According to r2SCAN ΔSCF, a Ca(Al)-Sc(Al) pair in w-aluminium nitride (charge -1, atom: Sc with 5 N at 2.00 to 2.89 Å, part of the defect) (remark: such values missed their lab check, which had only other elements) has a Sc 2p XPS chemical shift vs. Sc on the Al site (q = 0) of -0.76 eV, an initial-state contribution to the Sc 2p core-level shift relative to substitutional Sc on the Al site in charge state 0 of -0.74 eV and a final-state contribution to the Sc 2p core-level shift relative to Sc on the Al site in charge state 0 of -0.02 eV.